Simulation summary

## Zr3Pd4Si4 (Immm)
HSE12 results
volume: 16.0 Å³/atom

## Rh4CuZnGa2 (P4/mmm)
BLYP results
density of states within about 0.2 eV of the Fermi level: 0.586 states/eV per atom